Calculated properties

With HSE06, we obtain for BiSbSeBr (space group R-3m) (remark: without spin-orbit coupling) a computed band-gap energy of 0.6 eV. With DD-RSH-CAM with spin-orbit coupling, we obtain for ThBa2Se4 (space group Pbam) a computed band-gap energy of 3.2 eV. Calculations on BiSr2RbO5 (space group Immm) with HSE06 yield a computed band-gap energy of 2.9 eV. Calculations on SbAs3Te6 (space group R3m) with HSE06 yield a computed band-gap energy of 0.5 eV. Calculations on AgCd2BS4 (space group Pmn21) with TASK yield a computed band-gap energy of 2.9 eV. With HSE06, we obtain for AlNaP2S6 (space group Fdd2) a computed band-gap energy of 3.7 eV. With an optimally tuned hybrid with spin-orbit coupling, we obtain for ZnMgTeS (space group R3m) a computed band-gap energy of 2.7 eV. Calculations on Hf3UN4 (space group R-3m) with r2SCAN yield a computed band-gap energy of 0.0 eV. Calculations on M'-TaLuO4 with HSEsol yield a computed band-gap energy of 5.7 eV. Calculations on B2AsP (space group I-42d) with HSE06+D3 yield a computed band-gap energy of 1.8 eV. Calculations on chalcopyrite BeSiAs2 with DD-RSH-CAM with spin-orbit coupling yield a computed band-gap energy of 1.6 eV. With r2SCAN, we obtain for Ta2AlO6 (space group P2_1/c) a computed band-gap energy of 0.5 eV. With DD-r²SCANH with spin-orbit coupling, we obtain for half-Heusler SnPtZr a computed band-gap energy of 1.2 eV. With HSE06, we obtain for TiMgN2 (space group P2/c) a computed band-gap energy of 1.3 eV. Calculations on Pb7SCl12 (space group R-3) with HSE06 yield a computed band-gap energy of 3.4 eV. Calculations on Cu4Zr3Si2 (space group P-62m) with r2SCAN yield a computed band-gap energy of 0.0 eV.